Calculations on the orthorhombic Sr₃TeSe₂(130) surface (Immm, No. 71) with r2SCAN+rVV10 yield a surface energy of 0.48 J/m2.
Calculations on the rhombohedral MnPt₂Zn₂Al₂(011̄5) surface (R3̄m, No. 166) with DFT-r2SCAN (remark: on (01−15), next to Pt) yield a transition-state energy for splitting H2 in r2SCAN of 0.07 eV and an energy of H2's fragments side by side in r2SCAN of -0.41 eV.
With DFT-HSE06, we obtain for orthorhombic CuAlTeS (I2₁2₁2₁, No. 24) a calculated least direct gap of 1.85 eV, a density of 4.53 g/cm³ and an energy above competing phases of 66 meV/atom.
Calculations on the hexagonal HfTi₂SbN₂(0001) surface (P6₃/mmc, No. 194) with DFT-PBEsol yield a work function of 5.12 eV.
Calculations on ZrTiNb2N5 (Cm) with DFT-r2SCAN yield a mean surface energy of the equilibrium shape of 1.31 J/m², a flatness of the equilibrium shape of 1.05, an elongation of the equilibrium shape of 1.07, a sphericity of the equilibrium shape of 0.83 and a formation energy of a 5 nm particle of -1.334 eV per atom.
With DFT-r2SCAN, we obtain for the hexagonal YRh₅(101̄3) surface (P6/mmm, No. 191) a surface energy of 2.07 J/m2.
Calculations on rhombohedral NaTaN₂ (R3̄m, No. 166) with r2SCAN+rVV10 yield a volume of 11.8 Å³/atom.
With DFT-HSE06, we obtain for rhombohedral Ba₂BiI (R3̄m, No. 166) a calculated least direct gap of 1.60 eV, a calculated band gap with spin-orbit coupling of 1.02 eV, a density of 5.32 g/cm³ and an energy above competing phases of -20 meV/atom.
With a fit to the RPA's screening (on r2SCAN's bands), we obtain for monoclinic Sn₃O₄F₄ (C2/c, No. 15) an inverse range of the screening of 1.41 Å⁻¹.
With r2SCAN+U, we obtain for the hexagonal K₂Ni₂Si₂O₇(101̄0) surface (P6₃/mcm, No. 193) an ionization energy of 4.18 eV.
Calculations on orthorhombic Nb₁₁MnSi₂₄ (C222, No. 21) with DFT-r2SCAN (remark: the magnetic order is undecided) yield a net magnetic moment of 0.06 μB/atom.
Calculations on trigonal Sr₂Pd₁₄C (P3m1, No. 156) (non-spin-polarized) with DFT-r2SCAN yield a density of 10.28 g/cm³, a cohesive energy of 4.19 eV/atom and a states at Fermi level of 0.604 per eV per atom.
Calculations on cubic La₃Cu₃Sb₄ (I4̄3d, No. 220) with DFT-HSE06 yield a calculated least direct gap of 0.57 eV and a calculated band gap with spin-orbit coupling of 0.40 eV.
With DFT-r2SCAN, we obtain for the (111) surface of Li3GdN2 (Ia-3) a surface energy of 0.98 J/m2.
Calculations on monoclinic Pb₇Al₁₆CrSe₁₆S₁₆ (P2, No. 3) with HSEsol yield a formation energy of -0.98 eV/atom.
Calculations on tetragonal Ag₃InF₆ (P4₂/mcm, No. 132) with DD-RSH-CAM with spin-orbit coupling yield a calculated band gap of 4.66 eV.
With DFT-r2SCAN, we obtain for the (100) surface of Li3Cu4O8 (P-1) a surface energy of 0.40 J/m2.
With G0W0@r2SCAN, we obtain for zinc-blende aluminum monophosphide (F4̄3m, No. 216) a calculated excess of the least direct gap over the band gap by G0W0, before the exciton of 1.81 eV.
Calculations on the orthorhombic TaIr₄Ge(010) surface (Cmmm, No. 65) with DFT-r2SCAN yield a work function of 4.66 eV.
Calculations on orthorhombic LuCoGa (Pnma, No. 62) with DFT-r2SCAN yield a calculated band gap of 0.00 eV.
With DFT-r2SCAN, we obtain for Pd12Cu3Sn4 (P63/m) a shear modulus of 36 GPa and a Young's modulus of 101 GPa.
Calculations on Ag24Cd7O32 (I23) with DFT-r2SCAN yield a net magnetic moment of 0.00 μB/atom.
Calculations on rhombohedral Zn₆Sc₅N₉ (R3̄m, No. 166) with DFT-r2SCAN yield a formation energy of -1.09 eV/atom.
With DFT-HSE06, we obtain for Rb2Cu2ZnSeS2 (Pnma) a calculated least direct gap of 2.23 eV.